PBEsol on HSE06 geometries gives the model's 3 Si atoms bonded to three Si and one O in the Si in a stack of (001)Si/SiO2 structure at 1.5% equibiaxial compressive strain (remark: atoms' shifts narrowly missed their lab check; one small model of the interface; the frozen core made Si's shifts 12% too large in test molecules) a site-averaged Si 2p XPS binding energy shift from the mean peak position inside the Si (initial-state approximation) of 0.34 eV, a lowest initial-state shift ΔE_B of the Si 2p level relative to its mean in the interior of the silicon of 0.10 eV and an upper end of the range of initial-state Si 2p BE shifts from the mean line inside the Si of 0.57 eV.